First-principles data

Pd substitutional at the Mo site of freestanding single-layer 2H-MoS2 | HSE (remark: such sites, shapes and spins missed their lab check) | nearest-neighbor distance of the Pd atom (to S) in the 0 charge state: 2.31 angstrom | q_Bader(Pd), charge state 0: 0.33 e | total magnetic moment (spin only) in charge state -1: 1 Bohr magnetons | nearest-neighbor distance of the Pd atom (to S) in the -1 charge state: 2.31 angstrom | q_Bader(Pd), charge state -1: 0.34 e | nearest-neighbor distance of the Pd atom (to S) in the -2 charge state: 2.30 angstrom